Simulation summary

Crystal & Case & Functional & Remark & Result \\
\hline
Si(001)-2x1:H & reaction BCl3(g) + H* → BCl2* + HCl(g) (exchange with a surface group; the two bonds swap partners) at a surface Ge atom next to Si, 2.36 nm² cell & HSE06-D3(BJ)//r²SCAN+rVV10 & not checked against measurements & E$_a$ (relative to the adsorbed state) 1.38 eV; ΔE$_{TS}$ with reactants at infinite separation as reference 1.03 eV; reverse barrier from the adsorbed products 0.84 eV; maximum uphill energy along the full pathway through desorption, from any state to any later one 1.38 eV \\
dimerized Si(100)-(2×1) surface saturated with one H atom per dimer atom & reaction AsH3 → AsH2* + H* (opening one of the surface's Si-Si bonds), 1.18 nm² cell & rev-vdW-DF2//r²SCAN+rVV10 & r2SCAN+rVV10 missed its lab check on barriers & activation energy E$_a$ referenced to the adsorbed state 1.71 eV; ΔE‡ relative to the separated reactants 1.51 eV \\
β-phase Si$_3$N$_4$(0001) with surface group densities of 6.0 nm⁻² (NH$_2$) and 6.0 nm⁻² (NH) & reaction N-SiH(NMe2)2* + H → N-SiH(NMe2)* + HNMe2 (ligand's removal by a hydrogen atom; following N-H* + SiH(NMe2)3 → N-SiH(NMe2)2* + HNMe2; the grafted Si is bonded to one NH of the surface), 1.50 nm² cell & RPBE//r²SCAN+rVV10 & not checked against measurements; the saddle covers only part of the step & E$_a$ (relative to the adsorbed state) 0.14 eV; ΔE$_{TS}$ with reactants at infinite separation as reference 0.20 eV; reverse barrier from the adsorbed products 0.17 eV; maximum uphill energy along the full pathway through desorption, from any state to any later one 0.20 eV \\
amorphous SiO2 with 4.1 OH per nm², carrying the product of O-H* + Mo(cht)(CO)3 → O-Mo(CO)3(cht·H)* & reaction Mo(CO)3(cht·H)* + H2 → MoH(CO)3* + cht·H2, 1.45 nm² cell & rev-vdW-DF2//r²SCAN+rVV10 & not checked against measurements; one patch of a glass that a learned potential made; the slab has a lower form & activation energy E$_a$ referenced to the adsorbed state 1.17 eV; ΔE‡ relative to the separated reactants 1.03 eV; adsorbed-product state energy with respect to the isolated reactants 0.20 eV; ΔE, separated reactants → separated products 1.28 eV; ΔE, separated reactants → separated products, annealed surface 0.96 eV; gaseous product desorption energy 1.07 eV \\
amorphous TiO$_2$ with 4.1 OH per 100 Å² of surface & reaction Mo(MeCp)(CO)2(NO) → Mo(MeCp)(CO)(NO)* + CO (Mo(MeCp)(CO)2(NO) = dicarbonyl(methylcyclopentadienyl)(nitrosyl)molybdenum), 1.46 nm² cell & rev-vdW-DF2//r²SCAN+rVV10 & r2SCAN+rVV10 missed its lab check on barriers; one patch of a glass that a learned potential made & activation energy E$_a$ referenced to the adsorbed state 1.39 eV; ΔE‡ relative to the separated reactants 0.58 eV \\
otherwise clean GaN(10-10), strained by −3.0% in its plane & reaction CH3* + H* → CH4(g) (recombinative desorption) at two bonded surface atoms (Ga-CH3 and N-H), 1.24 nm² cell & HSE06-D3(BJ)//r²SCAN+rVV10 & r2SCAN+rVV10 missed its lab check on barriers & ΔE‡ 2.52 eV; reverse barrier from the adsorbed products 1.00 eV \\
4H-SiC(000$\bar{1}$) that is otherwise covered with H & reaction CH3Cl(g) → CH3* + Cl* (dissociative adsorption) at two neighbouring top atoms (bare C and bare C), 0.98 nm² cell & HSE06-D3(BJ)//r²SCAN+rVV10 & r2SCAN+rVV10 missed its lab check on barriers; a higher saddle may lie on the way; a spin crossing wasn't calculated & E$_a$ (relative to the adsorbed state) 1.19 eV; ΔE$_{TS}$ with reactants at infinite separation as reference 0.84 eV; reverse activation barrier E$_a$(rev) 4.59 eV; overall reaction barrier, maximum energy rise from any state to a subsequent state 1.19 eV \\
amorphous Al$_2$O$_3$ with 7.2 OH per 100 Å² of surface & reaction O-H* + BCl3 → O-BCl2* + HCl, 1.11 nm² cell & ωB97M-V//r²SCAN+rVV10 & r2SCAN+rVV10 missed its lab check on barriers; a lower path may exist; includes a surface proton's move; one patch of a glass that a learned potential made; other bonds change too; the saddle may be that of another motion; the slab has a lower form & activation energy E$_a$ referenced to the adsorbed state 0.68 eV \\
2×1-reconstructed Ge(001), otherwise H-terminated & reaction B(CH3)3(g) → B(CH3)2* + CH3* (dissociative adsorption) at the two atoms of one dimer (bare Ge and bare Ge), 2.56 nm² cell & r²SCAN+rVV10 & this method missed its lab check on barriers & E$_a$ (relative to the adsorbed state) 0.35 eV; ΔE$_{TS}$ with reactants at infinite separation as reference -0.06 eV; reverse activation barrier E$_a$(rev) 1.34 eV; overall reaction barrier, maximum energy rise from any state to a subsequent state 0.35 eV \\
OH/H$_2$O-terminated AlN(0001) (3:1 ratio, all topmost Al sites occupied) & etch step *Al + *OH + HF(g) + NH3(g) → *Al-F + H2O(g) + NH3(g) (HF turning OH into H2O, with NH3 as the proton's relay), 1.00 nm² cell & HSE06-D3(BJ)//r²SCAN+rVV10 & not checked against measurements; a barrierless path may exist; a higher saddle may lie on the way; other bonds change too; the polar slab has an unscreened field; the saddle covers only a later part of the step; the surface is metastable, as it has a lower form & activation energy barrier with the start of the path taken as zero 0.77 eV; saddle-point energy relative to the separated-reactant asymptote -0.87 eV \\
clean GaN (11$\bar{2}$0) & reaction Zn (adatom) + Ga (top layer) → Zn (top layer) + Ga (adatom) (an adatom's exchange into the top layer), 1.14 nm² cell & rev-vdW-DF2//r²SCAN+rVV10 & not checked against measurements & ΔE‡ 1.77 eV; reverse activation barrier E$_a$(rev) 1.49 eV \\
amorphous Si2N2O with 1.7 NH2, 3.4 OH and 3.4 NH per nm² & reaction N-H* + SiH3Cl → N-SiH3* + HCl, 1.18 nm² cell & optB88-vdW//r²SCAN+rVV10 & r2SCAN+rVV10 missed its lab check on barriers; its edge-sharing tetrahedra may be unusually reactive; one patch of a glass that a learned potential made; the saddle may be that of another motion; the slab has a lower form & activation energy E$_a$ referenced to the adsorbed state 0.67 eV; ΔE‡ relative to the separated reactants 0.16 eV \\